Calculations on AgSbF6 in Fm-3m with DFT-PBEsol yield a G_Hill of 7.04 GPa, a Hill-averaged Young's modulus of 19.73 GPa, an elastic stiffness c11 of 65.70 GPa, an elastic stiffness c12 of 16.96 GPa and an elastic stiffness c44 of 1.99 GPa.
With MACE-MPA-0 (machine-learned potential), we obtain for Cs2CdF4 in I4/mmm (on the lattice of Cs2MnF4) a G_Hill of 15.87 GPa, a Hill-averaged Young's modulus of 42.27 GPa, an elastic stiffness c11 of 81.92 GPa, an elastic stiffness c12 of 26.03 GPa, an elastic stiffness c13 of 25.74 GPa and an elastic stiffness c33 of 61.20 GPa.
Calculations on Sc4RhLi2Ga intermetallic in R-3m with MACE-MPA-0 (machine-learned potential) yield a G_Hill of 41.59 GPa, a Hill-averaged Young's modulus of 102.1 GPa, an elastic stiffness c11 of 116.6 GPa, an elastic stiffness c12 of 38.40 GPa, an elastic stiffness c13 of 30.43 GPa and an elastic stiffness c33 of 130.1 GPa.
With MACE-MPA-0 (machine-learned potential), we obtain for barium bismuth oxide (BaBi2O6) in P-31m a G_Hill of 24.66 GPa, a Hill-averaged Young's modulus of 65.24 GPa, an elastic stiffness c11 of 130.9 GPa, an elastic stiffness c12 of 73.59 GPa, an elastic stiffness c13 of 32.22 GPa and an elastic stiffness c33 of 67.26 GPa.
Calculations on scandium cobalt germanide (Sc2Co2Ge3) in Cmcm with PET-OMat-S (machine-learned potential) yield a G_Hill of 65.90 GPa, a Hill-averaged Young's modulus of 167.1 GPa, a Poisson's ratio from the Hill-averaged bulk and shear moduli of 0.268, a longitudinal acoustic velocity (polycrystalline average) of 5.716 km s⁻¹, a speed of sound (shear waves, polycrystal) of 3.218 km s⁻¹ and a Debye temperature from elastic wave velocities of 424.2 K.
Calculations on Mg2NiAg intermetallic in Fm-3m with MACE-MPA-0 (machine-learned potential) yield a G_Hill of 21.61 GPa, a Hill-averaged Young's modulus of 58.70 GPa, an elastic stiffness c11 of 78.43 GPa, an elastic stiffness c12 of 63.99 GPa, an elastic stiffness c44 of 43.18 GPa and a Poisson's ratio from the Hill-averaged bulk and shear moduli of 0.358.
With PET-OMAD-S (machine-learned potential), we obtain for HfAu4 intermetallic in I4/m a G_Hill of 42.03 GPa, a Hill-averaged Young's modulus of 116.0 GPa, an elastic stiffness c11 of 193.8 GPa, an elastic stiffness c12 of 139.9 GPa, an elastic stiffness c13 of 147.3 GPa and an elastic stiffness c33 of 193.9 GPa.
Calculations on CoIn4 in Im-3m with PET-OMat-S (machine-learned potential) yield a G_Hill of 25.36 GPa, a Hill-averaged Young's modulus of 66.75 GPa, an elastic stiffness c11 of 109.8 GPa, an elastic stiffness c12 of 35.82 GPa, an elastic stiffness c44 of 19.61 GPa and a Poisson's ratio from the Hill-averaged bulk and shear moduli of 0.316.
With DFT-PBEsol, we obtain for Li3CrO3H3 in R3 (lattice parameters set to Li3MoO3H3 values) a G_Hill of 17.68 GPa, a Hill-averaged Young's modulus of 42.71 GPa, an elastic stiffness c11 of 92.91 GPa, an elastic stiffness c12 of 25.91 GPa and an elastic stiffness c13 of 1.89 GPa.
With DFT-PBEsol, we obtain for Hf2GaAl3 intermetallic in R-3m a G_Hill of 96.24 GPa, a Hill-averaged Young's modulus of 229.8 GPa, an elastic stiffness c11 of 251.5 GPa, an elastic stiffness c12 of 60.25 GPa, an elastic stiffness c13 of 63.11 GPa and an elastic stiffness c33 of 250.6 GPa.
Calculations on Co5AlSi4 in P4/mmm with PET-OMat-S (machine-learned potential) yield a G_Hill of 49.57 GPa, a Hill-averaged Young's modulus of 136.8 GPa, an elastic stiffness c11 of 227.5 GPa, an elastic stiffness c12 of 165.8 GPa, an elastic stiffness c13 of 181.0 GPa and an elastic stiffness c33 of 204.0 GPa.
With PET-MAD-S 1.6 (machine-learned potential), we obtain for cadmium germanide (Cd8Ge) in I4/mmm a G_Hill of 3.77 GPa, a Hill-averaged Young's modulus of 11.06 GPa, an elastic stiffness c11 of 62.48 GPa, an elastic stiffness c12 of 61.95 GPa, an elastic stiffness c13 of 45.45 GPa and an elastic stiffness c33 of 79.20 GPa.